Task: estimate the transition-state theory on PBEsol with r2SCAN+rVV10's prefactor result for Ti adatom at a close-packed Cu(100) step (remark: the same calculation in r2SCAN+rVV10 missed its lab check on barriers).
Answer: downhill hop rate across the step edge, per path, 25 °C 9.4e-08 s⁻¹, downhill hop rate across the step edge, per path, 100 °C 0.00086 s⁻¹, downhill hop rate across the step edge, per path, 250 °C 28 s⁻¹ and downhill hop rate across the step edge, per path, 400 °C 8800 s⁻¹

Q: What does transition-state theory on RPBE with r2SCAN+rVV10's prefactor give for W adatom at a close-packed Mo(110) step (remark: the same calculation in r2SCAN+rVV10 missed its lab check on barriers)?
A: The downhill hop rate across the step edge, per path, 25 °C is 2.9e-17 s⁻¹, the downhill hop rate across the step edge, per path, 100 °C is 1.8e-11 s⁻¹, the downhill hop rate across the step edge, per path, 250 °C is 7.3e-05 s⁻¹ and the downhill hop rate across the step edge, per path, 400 °C is 0.34 s⁻¹.

Task: estimate the transition-state theory on PBEsol with r2SCAN+rVV10's prefactor result for a single Ir adatom at an Mg-substituted B-type step of Ir(111), with every second edge atom replaced by Mg (remark: the same calculation in r2SCAN+rVV10 missed its lab check on barriers; the adatom is metastable, as it's lower once it enters or rearranges the surface; the added element's arrangement is assumed).
Answer: downhill hop rate across the step edge, per path, 25 °C 6.8e-11 s⁻¹, downhill hop rate across the step edge, per path, 100 °C 2.3e-06 s⁻¹, downhill hop rate across the step edge, per path, 250 °C 0.35 s⁻¹ and downhill hop rate across the step edge, per path, 400 °C 250 s⁻¹

Task: estimate the transition-state theory on RPBE with PBEsol's prefactor result for a single Rh adatom at an Ag-substituted B-type step of Rh(111), with every second edge atom replaced by Ag (remark: the same calculation in r2SCAN+rVV10 missed its lab check on barriers; the adatom is metastable, as it's lower once it enters or rearranges the surface; the added element's arrangement is assumed).
Answer: downhill hop rate across the step edge, per path, 25 °C 7.2e-09 s⁻¹, downhill hop rate across the step edge, per path, 100 °C 0.00010 s⁻¹, downhill hop rate across the step edge, per path, 250 °C 5.2 s⁻¹ and downhill hop rate across the step edge, per path, 400 °C 2200 s⁻¹

Task: estimate the transition-state theory on r2SCAN+rVV10 with PBEsol's prefactor result for a single Ni atom adsorbed at an A-type, square-microfaceted step of Ru(0001) (remark: this method missed its lab check on barriers; the program warned about an electronic state; the slab's magnetism may be an artefact).
Answer: downhill hop rate across the step edge, per path, 25 °C 74 s⁻¹, downhill hop rate across the step edge, per path, 100 °C 10000 s⁻¹, downhill hop rate across the step edge, per path, 250 °C 2.7e+06 s⁻¹ and downhill hop rate across the step edge, per path, 400 °C 6e+07 s⁻¹